Calculated properties

Si (silicon), N_Si-Te_Si associate, charge +1, C3v symmetry, atom: the defect's N, with 3 Si as neighbours | DFT (r2SCAN) | on-site force constant (stiffest axis, with all other atoms held) 19.3 eV/Å² | on-site force constant (middle axis, with all other atoms held) 18.9 eV/Å² | on-site force constant (softest axis, with all other atoms held) 6.32 eV/Å²
gaseous Ga(CH2SiMe3)Cl2, name: dichloro(trimethylsilylmethyl)gallium | r2SCAN-D4//ωB97X-D3(BJ) (remark: this method's mean absolute error is over its lab check's limit) | vertical ionization energy 9.54 eV
3C-SiC (space group F-43m), Ni on Si's site, in its lowest form at each charge | DFT (r2SCAN) (remark: not checked against measurements) | relaxation volume (charge -1, Fermi level at the valence band top) 2.8 Å³ | relaxation volume (charge -1, Fermi level at the conduction band bottom) 3.2 Å³ | slope of the formation energy with tensile biaxial strain in the (001) plane (charge -1, Fermi level at the valence band top) -53 meV/% | slope of the formation energy with tensile strain under uniaxial stress along [110] (charge -1, Fermi level at the valence band top) -28 meV/%
amorphous In-Ga-Zn-O (In:Ga:Zn = 3:1:1), O atom (neighbours In at 2.11 Å (which has 6 O), In at 2.13 Å (6 O), In at 2.14 Å (6 O), In at 2.40 Å (6 O)), defect-free, quenched sample 3, 1 eV broadening, energy scale calibrated to ZnO's measured peak | LAK with a full core hole on r2SCAN geometries (remark: such values missed their lab check; a learned potential made the glass) | onset of the O K-edge absorption (where the cross-section reaches 0.25 Mb) 531.53 eV | centroid of the O K-edge absorption (over 528 to 548 eV) 538.27 eV | peak energy of the O K-edge absorption (1st of 2 peaks) 533.7 eV | peak energy of the O K-edge absorption (2nd of 2 peaks) 539.2 eV
amorphous SiO2 with 4.1 OH per nm², reaction [C8H11O2Si]* + Ru(tmm)(CO)3 → [C8H11O2Si]Ru(tmm)(CO)2* + CO (Ru(tmm)(CO)3 = tricarbonyl(trimethylenemethane)ruthenium) at a full inhibitor layer of trimethoxy(phenyl)silane (bound by SiPh(OMe)3 + H* → SiC8H11O2* + CH4O; 2.1 per nm²), 1.45 nm² cell, gas at 10 Pa | transition-state theory on HSE06-D3(BJ)//r2SCAN+rVV10 (remark: not checked against measurements; an unconfirmed saddle; one patch of a glass that a learned potential made; the slab has a lower form; with estimated vibrations) | Arrhenius activation energy of the reaction from the adsorbed state (250 °C) 1.83 eV | log10 of the rate constant of the reaction from the adsorbed state in s⁻¹ (250 °C) -5.7 | log10 of the reverse rate constant in s⁻¹ (250 °C) 10.3 | log10 of the reaction probability per collision (250 °C) -17.7
substitutional O at the N site in an amorphous Ta₂O₅ stack between TiN(001) electrodes, in the electrode's outer plane at interface 1, at a site bonded to 1 Ta + 5 Ti, 8.6×10¹³ per cm² | DFT (r2SCAN) (remark: one site in one model; the oxide holds a little charge at the Fermi level; only its sign was checked against measurements) | shift of the electron barrier (positive if the effective work function rises) -0.15 eV
beta-Si3N4 (space group P63/m), O on N's site next to a vacancy of N, charge -1, spin 1/2, on the N site with 3 Si at a mean 1.73 Å and the N site with 3 Si at a mean 1.74 Å, about Cs symmetry, nucleus: N with 3 Si at 1.72 to 1.78 Å, 3.28 Å from the atom with the most spin, mean of 2 alike | hybrid DFT (HSE06) | principal ¹⁴N hyperfine value (smallest in size) 6.06 MHz | principal ¹⁴N hyperfine value (middle in size) 6.12 MHz | principal ¹⁴N hyperfine value (largest in size) 9.28 MHz | core-polarization part of the isotropic ¹⁴N hyperfine coupling -0.79 MHz
isomerization of the cyclic adsorbate cyclo[CCCH₂CH₂CCCHCH]* to ring-opened CCH₂CH₂CCCHCHC* on Ru(0001) | harmonic transition-state theory on optB88-vdW//rev-vdW-DF2 (remark: the same calculation in rev-vdW-DF2 missed its lab check on barriers) | log10 of the forward rate constant in s⁻¹ (200 °C) 7.1 | log10 of the forward rate constant in s⁻¹ (300 °C) 8.1 | log10 of the forward rate constant in s⁻¹ (400 °C) 8.9 | log10 of the backward rate constant in s⁻¹ (300 °C) 0.8